[r²SCAN] amorphous In-Ga-Zn oxide (In:Ga:Zn = 3:2:1), O atom (bonded to 1 In and 2 Zn at 1.93 to 2.06 Å), defect-free, quenched sample 4 (remark: such values missed their lab check; a learned potential made the glass): quadrupole coupling C_Q of ¹⁷O = 3.59 MHz, field-gradient asymmetry η = 0.60
[r²SCAN] amorphous form of Ga₂O₃, O atom (bonded to 3 Ga at 1.87 to 1.92 Å), undefected host, quenched structure no. 6 (remark: such values missed their lab check; a learned potential made the glass): quadrupole coupling C_Q of ¹⁷O = 6.12 MHz, field-gradient asymmetry η = 0.25
[r²SCAN] melt-quenched amorphous InGaZnO₄ (quench rate 3 K/ps), O atom (bonded to 2 In, 1 Ga and 1 Zn at 1.90 to 2.15 Å), undefected host, quenched structure no. 6 (remark: such values missed their lab check; a learned potential made the glass): quadrupole coupling C_Q of ¹⁷O = -2.07 MHz, field-gradient asymmetry η = 0.40
[r²SCAN] Ga-Zn-O in the amorphous phase (Ga:Zn at. ratio 1:2), O atom (bonded to 1 Ga and 2 Zn; 3.82 Å from the defect) at an O vacancy (charge +2; the missing O was bonded to 1 Ga and 3 Zn; nearest metals Zn at 2.3 Å, Zn at 2.4 Å, Zn at 2.7 Å, Ga at 3.0 Å and Ga at 3.5 Å) (remark: such values missed their lab check; a learned potential made the glass): quadrupole coupling C_Q of ¹⁷O = 5.47 MHz, field-gradient asymmetry η = 0.53
[LAK on r2SCAN geometries] In-Ga-O in the amorphous phase (In:Ga at. ratio 3:1), O atom (bonded to 3 In and 1 Ga; 2.91 Å from the defect) at an O vacancy holding two H (charge 0; as two H on metals; the missing O was bonded to 3 In and 1 Ga; nearest metals Ga at 2.1 Å, In at 2.2 Å, In at 2.2 Å, In at 2.3 Å and In at 3.6 Å) (remark: such values missed their lab check; a learned potential made the glass): quadrupole coupling C_Q of ¹⁷O = 1.35 MHz
[LAK on r2SCAN geometries] In-Zn-O in the amorphous phase (In:Zn at. ratio 1:2), O atom (neighbours Zn at 1.87 Å (which has 4 O), Zn at 2.06 Å (4 O), In at 2.17 Å (6 O), Zn at 2.18 Å (4 O); 2.55 Å from the defect) at interstitial H (charge -1; as H on metal; nearest metals Zn at 1.6 Å, Zn at 1.7 Å, In at 2.8 Å, Zn at 2.8 Å and Zn at 3.3 Å) (remark: such values missed their lab check; a learned potential made the glass; usually not the lowest form at this charge): quadrupole coupling C_Q of ¹⁷O = 4.56 MHz, field-gradient asymmetry η = 0.62
[LAK on r2SCAN geometries] In-Ga-O in the amorphous phase (In:Ga at. ratio 2:1), O atom (bonded to 1 In and 2 Ga; 3.41 Å from the defect) at interstitial H (charge +1; as a hydroxyl; nearest metals Ga at 2.4 Å, In at 2.6 Å, Ga at 2.8 Å, Ga at 2.9 Å and In at 3.0 Å) (remark: such values missed their lab check; a learned potential made the glass): quadrupole coupling C_Q of ¹⁷O = 4.78 MHz
[HSE06 on r2SCAN geometries] In-Ga-O in the amorphous phase (In:Ga at. ratio 1:5), O atom (bonded to 1 In and 2 Ga at 1.82 to 2.14 Å), undefected host, quenched structure no. 8 (remark: such values missed their lab check; a learned potential made the glass): quadrupole coupling C_Q of ¹⁷O = 5.57 MHz
[HSE06 on r2SCAN geometries] a-InGaZnO (In:Ga:Zn = 2:1:1), O atom (bonded to 3 In and 1 Ga; 2.55 Å from the defect) at an O vacancy holding one H (charge -1; as H on metal; the missing O was bonded to 1 In, 2 Ga and 1 Zn; nearest metals Ga at 1.6 Å, Ga at 1.6 Å, Zn at 2.1 Å, In at 2.1 Å and In at 3.7 Å) (remark: such values missed their lab check; a learned potential made the glass; it may ionize in a larger cell; metals trap two of the electrons, and in HSE06 such forms are almost never as stable as charge +1): quadrupole coupling C_Q of ¹⁷O = -1.85 MHz
[r²SCAN] amorphous In-Ga-Zn oxide (In:Ga:Zn = 2:1:3), O atom (bonded to 2 In and 2 Zn at 1.97 to 2.19 Å), defect-free, quenched sample 7 (remark: such values missed their lab check; a learned potential made the glass): quadrupole coupling C_Q of ¹⁷O = -2.65 MHz, field-gradient asymmetry η = 0.66
[r²SCAN] a-InGaZnO (In:Ga:Zn = 2:3:1), O atom (bonded to 1 In and 2 Ga; 4.00 Å from the defect) at interstitial H (charge +1; as a hydroxyl; nearest metals Ga at 2.4 Å, Ga at 2.5 Å, Ga at 3.2 Å, Ga at 3.2 Å and In at 3.5 Å) (remark: such values missed their lab check; a learned potential made the glass; includes a lasting rearrangement of the glass): quadrupole coupling C_Q of ¹⁷O = 3.39 MHz, field-gradient asymmetry η = 0.45
[LAK on r2SCAN geometries] a-InGaZnO (In:Ga:Zn = 5:1:6), O atom (bonded to 1 In and 3 Zn; 3.04 Å from the defect) at an O vacancy holding one H (charge -1; as H on metal; the missing O was bonded to 3 In and 1 Zn; nearest metals Zn at 1.7 Å, In at 1.9 Å, In at 2.7 Å, Zn at 3.1 Å and In at 3.2 Å) (remark: such values missed their lab check; a learned potential made the glass; metals trap two of the electrons, and in HSE06 such forms are almost never as stable as charge +1): quadrupole coupling C_Q of ¹⁷O = -2.74 MHz